DFT results

potassium neodymium vanadium oxide (K3NdV2O8) (#11), (001) face, terminated by O (out of KVO2), with KVO (out of KVO2) and 2 O beneath, from the bulk band edges by hybrid DFT (HSE06) (remark: 4f levels left out) => electron affinity 2.77 eV
BS2 (P21/c), (001) surface, ending in BS2 over BS2, from the bulk band edges by r2SCAN+rVV10 => electron affinity 3.49 eV
cesium potassium molybdenum fluoride (Cs2KMoF6) (#225), (110) face, terminated by 2 F, with Cs2KMoF2 beneath, from the bulk band edges by r2SCAN+U => electron affinity 0.76 eV
titanium nickel antimonide (Ti3Ni4Sb4) (#121), (101) face, terminated by half a plane of Sb, with Ni beneath, from the bulk band edges by DFT (r2SCAN) => electron affinity 3.98 eV
titanium nickel gallium antimonide (Ti2Ni2GaSb) (#122), (101) face, Ni-terminated, with TiSb, Ni and TiGa beneath, from the bulk band edges by DFT (r2SCAN) => electron affinity 3.82 eV
BN (010) (#42), BN-terminated, with BN beneath, from the bulk band edges by r2SCAN+rVV10 => electron affinity 1.97 eV; vs measured: BN (cubic, F-43m): electron affinity = -0.3 eV
ordered MgTe0.5Se0.5 (001) (#122), terminated by half a plane of Mg, with TeSe beneath, from the bulk band edges by r2SCAN+rVV10 => electron affinity 3.65 eV
Zn4SeS3 (P-43m), (110) surface, ending in Zn2S2 over Zn2SeS, from the bulk band edges by hybrid DFT (HSE06) => electron affinity 3.54 eV
zirconium tungsten nitride (Zr3WN6) (#36), (110) face, N-terminated, with ZrN beneath, from the bulk band edges by DFT (r2SCAN) => electron affinity 3.52 eV
Cs2TlBr5 (Pnma), (100) surface, ending in Cs over 3 Br, from the bulk band edges by hybrid DFT (HSE06) => electron affinity 4.33 eV
magnesium iron niobium oxide (Mg2FeNbO6) (#146), (11-20) face, O-terminated, with O, O and Mg2FeNb beneath, from the bulk band edges by r2SCAN+U => electron affinity 4.30 eV
BaMn2As2 (I4/mmm), (101) surface, ending in As over Mn, from the bulk band edges by hybrid DFT (HSE06) => electron affinity 3.89 eV
CuSbOSe (Aem2), (110) surface, ending in Sb over Se, from the bulk band edges by hybrid DFT (HSE06) => electron affinity 3.84 eV
N-Nb2O5 (20-1), terminated by O (out of NbO), with Nb (out of NbO2), 2 O (out of NbO2), Nb (out of NbO) and 2 O beneath, from the bulk band edges by hybrid DFT (HSE06) => electron affinity 3.87 eV; vs measured: Nb2O5 (phase not stated): electron affinity = 4.33 eV
TaRhSn intermetallic (#216), (331) face, Sn-terminated, with Rh beneath, from the bulk band edges by hybrid DFT (HSE06) => electron affinity 3.32 eV
BaSrTeSe (21-34) (#160), BaSrTeSe-terminated, with BaSrTeSe beneath, from the bulk band edges by r2SCAN+rVV10 => electron affinity 2.50 eV
Ba4WN4Cl2 (100) (#11), Ba-terminated, with N beneath, from the bulk band edges by hybrid DFT (HSE06) => electron affinity 0.18 eV
NaPTeO5 (10-1) (#2), Na-terminated, with O beneath, from the bulk band edges by DFT (r2SCAN) => electron affinity 1.57 eV
CsNbB2O6 (110) (#31), B-terminated, with 2 O beneath, from the bulk band edges by hybrid DFT (HSE06) => electron affinity 2.34 eV
ordered In0.75Ga0.25P (110) (#215), P-terminated, with 2 In beneath, from the bulk band edges by hybrid DFT (HSE06) => electron affinity 3.96 eV
BiSb7Te12 (001) (#12), terminated by 8 Te, with BiSb7 beneath, from the bulk band edges by hybrid DFT (HSE06) => electron affinity 4.30 eV
indium zirconium fluoride (In2ZrF6) (#12), (110) face, In-terminated, with F beneath, from the bulk band edges by r2SCAN+rVV10 => electron affinity 2.88 eV
rubidium zinc hydride (Rb2ZnH4) (#62), (010) face, H-terminated, with Rb2ZnH2 beneath, from the bulk band edges by DFT (r2SCAN) => electron affinity 0.61 eV
titanium vanadium oxide (TiV2O4) (#227), (100) face, Ti-terminated, with V2O4 beneath, from the bulk band edges by r2SCAN+U => electron affinity 2.20 eV
antifluorite Rb2Se (Fm-3m), (111) surface, ending in Rb over Se, from the bulk band edges by hybrid DFT (HSE06) => electron affinity 0.84 eV
potassium nickel oxide (K2NiO2) (#139), (001) face, K-terminated, with O beneath, from the bulk band edges by hybrid DFT (HSE06) => electron affinity 0.39 eV
Ag2CdGeS4 (001) (#121), terminated by half a plane of Ag, with 2 S beneath, from the bulk band edges by hybrid DFT (HSE06) => electron affinity 4.07 eV
barium calcium tin sulfide (Ba2CaSnS4) (#10), (111) face, Ba2CaSnS4-terminated, with Ba2CaSnS4 beneath, from the bulk band edges by r2SCAN+rVV10 => electron affinity 2.12 eV
strontium magnesium copper arsenide (Sr3Mg2Cu2As4) (#164), (01-11) face, terminated by Sr (out of SrAs), with Cu, As (out of SrAs) and As beneath, from the bulk band edges by hybrid DFT (HSE06) => electron affinity 1.21 eV
Sb2AsS2 (100) (#12), Sb-terminated, with S and AsS beneath, from the bulk band edges by hybrid DFT (HSE06) => electron affinity 3.54 eV
Zr3SiO8 (101) (#121), O-terminated, with Zr and O beneath, from the bulk band edges by DFT (r2SCAN) => electron affinity 1.93 eV
Gd2NCl3 (100) (#60), Cl-terminated, with Gd beneath, from the bulk band edges by DFT (r2SCAN) => electron affinity 3.37 eV